First-principles data

ScGe2Sb3Te8 (Cm), sheet, 2 layers; r2SCAN+rVV10 (remark: doubtful); work function φ 4.55 eV
B₂NAs (C2, #5); rev-vdW-DF2; volume 14.4 Å^3/atom
Ge₉Si₅ (Cm, #8), neutral silicon vacancy (site 1 of 5), 42-atom cell; DFT-r2SCAN; calculated E_gap (HOMO-LUMO) 0.000 eV; calculated max. energy gap near EF 0.203 eV
K2NiF4-type Ba₂ZrO₄, scandium-for-barium substitution, 1 in 10; PET-OMat-S (machine-learned potential); substitution energy 0.34 eV